We ran HSE on the (N_O–Mg_In) defect complex in bixbyite diindium trioxide (charge +1, spin 1/2, on the In site with 6 O at a mean 2.19 Å, about C1 symmetry, nucleus: In with 5 O at 2.16 to 2.20 Å and 1 N at 2.27 Å, 2.27 Å from the atom with the most spin) (remark: the isotropic part lacks core polarization) and found that its principal ¹¹⁵In hyperfine coupling constant of smallest magnitude is -107 MHz, its principal ¹¹⁵In hyperfine coupling constant of intermediate magnitude is -116 MHz and its principal ¹¹⁵In hyperfine coupling constant of largest magnitude is -119 MHz.

When the (H_i–N_P) defect complex in zincblende indium monophosphide in F-43m (charge 0, spin 1/2, about C3v symmetry, nucleus: In with 1 H at 2.32 Å and 3 P at 2.55 Å, with the most spin) is calculated with HSE (remark: the isotropic part lacks core polarization), the principal ¹¹⁵In hyperfine coupling constant of smallest magnitude is 1999 MHz, the principal ¹¹⁵In hyperfine coupling constant of intermediate magnitude is 1999 MHz and the principal ¹¹⁵In hyperfine coupling constant of largest magnitude is 2404 MHz.

We ran HSE on the (V_In–Hf_In) defect complex in indium gallium zinc oxide in P2/m (Ga and Zn ordered in rows, charge -1, spin 1/2, on the In site with 6 O at a mean 2.19 Å and the In site with 6 O at a mean 2.19 Å, about C1 symmetry, nucleus: In with 6 O at 2.11 to 2.26 Å, 3.99 Å from the atom with the most spin) (remark: the isotropic part lacks core polarization) and found that its principal ¹¹⁵In hyperfine coupling constant of smallest magnitude is -2.74 MHz, its principal ¹¹⁵In hyperfine coupling constant of intermediate magnitude is -3.44 MHz and its principal ¹¹⁵In hyperfine coupling constant of largest magnitude is -3.49 MHz.